Calculated properties

P6_3/mmc Pr(0001)/Fddd InOF(100) stack by r²SCAN+rVV10 (remark: this method failed a lab check: work of separation) -> ideal work of separation (W_sep) 3.76 J/m2
Pnma LaGaO3(110)/P6_3mc BeO(0001)A heterostructure by r²SCAN+rVV10 with HSE06 band edges -> valence band offset of LaGaO3 with respect to BeO 3.56 eV, conduction band offset of LaGaO3 with respect to BeO -0.531 eV
P6_3/mmc MnSb(10-11)/P6_3/mmc SrIn2P2(0001) stack, lattice match 2 by r²SCAN+rVV10 -> shortest nearest-neighbour distance across the interface 2.55 Å, interface dipole -0.799 eV
Pm-3m YPd3(110)/Ia-3 La2O3(110) stack by r²SCAN+rVV10 -> shortest nearest-neighbour distance across the interface 2.20 Å, interface dipole 2.01 eV
a-Al2O3 with a HfLa overlayer by r²SCAN with HSE06 band edges (remark: a learned potential made the glass; doubtful) -> hole barrier height 4.95 eV
Ca3GaAs3 (space group Pnma) by r²SCAN -> cell volume per atom 25 Å³ per atom
Fm-3m Ag(111)/Pm-3n V3Sn(110) stack, lattice match 3 by r²SCAN+rVV10 -> ideal work of separation (W_sep) 2.95 J/m2, shortest nearest-neighbour distance across the interface 2.60 Å, contact potential difference Φ(Ag) − Φ(V3Sn) 0.773 eV
F-43m InAs(110)/Imma MgB7(001) stack, lattice match 2 by r²SCAN+rVV10 -> ideal work of separation (W_sep) 1.89 J/m2, shortest nearest-neighbour distance across the interface 2.04 Å, interface dipole 0.220 eV
Fm-3m Cu(100)/Fm-3m NdN(100) Schottky contact by r²SCAN+rVV10 with HSE06 band edges (remark: this method failed a lab check: a barrier's change between two metals on one substrate; 4f levels left out) -> electron barrier height -0.306 eV, hole barrier height 0.801 eV
I4/mmm ZrH2(101)/I-42d AgAlTe2(110) Schottky contact by r²SCAN+rVV10 with HSE06 band edges (remark: this method failed a lab check: a barrier's change between two metals on one substrate) -> electron barrier height 0.753 eV, hole barrier height 1.21 eV
1L-GaSe/1L-HfS2 by r²SCAN+rVV10 -> interface binding energy 13.0 meV Å⁻², interlayer separation 3.49 Å, interface dipole -0.0586 eV
1L-PtSeS/1L-Mo0.25W0.75S2 by HSE06 with r²SCAN's spin-orbit shift -> calculated band gap of Mo0.25W0.75S2 2.05 eV, calculated band gap of PtSeS 2.11 eV